rubidium hexafluoroantimonate (space group No. 148) by r²SCAN -> m* of holes parallel to the (001) plane 23 m_e, m*_h,∥c 42 m_e
La₃AlGe (space group No. 69) by r²SCAN -> interband part of Im ε(ω) at a photon energy of 0.5 eV 45, interband part of Im ε(ω) at a photon energy of 0.75 eV 41, interband part of Im ε(ω) at a photon energy of 1 eV 41, interband part of Im ε(ω) at a photon energy of 1.25 eV 31, interband part of Im ε(ω) at a photon energy of 1.5 eV 27, interband part of Im ε(ω) at a photon energy of 2 eV 24
Zr₄TiRh₅ (space group No. 123) by r²SCAN -> average Bader volume of Zr 13.6 Å^3, average Bader volume of Ti 9.5 Å^3, average Bader volume of Rh 21.2 Å^3
EuZnSb₂ (space group No. 129), 121Sb Mössbauer effect by r2SCAN+rVV10 -> average isomer shift relative to InSb -0.24 mm/s
Sr₄PtAsO (space group No. 107) by r2SCAN+rVV10 -> plasma frequency 2.21 eV, r.m.s. Fermi speed 3.88 ×10⁵ m/s, ρ_0 × λ 40.4 ×10⁻¹⁶ Ω m², ω_p,min 0.45 eV, plasma frequency along the direction where it is highest 2.69 eV, resistivity–mean free path product along the best axis 27.3 ×10⁻¹⁶ Ω m²
MgIrCuGa (space group No. 216) by r²SCAN -> n(Ga 4p) per atom summed over filled states 2.8, barycentre of the filled part of the Ga 4p band referenced to the Fermi energy -4.20 eV
MgIr3B (space group P-62m) by r²SCAN -> color coordinate L* 80, CIELAB red-green coordinate a* -2, b* value -1, C* value in CIELAB color space 2
Ni₇Ge₂Si (space group No. 139) by r²SCAN -> average Ni Bader charge -0.09 e, average Ge Bader charge 0.10 e, average Si Bader charge 0.43 e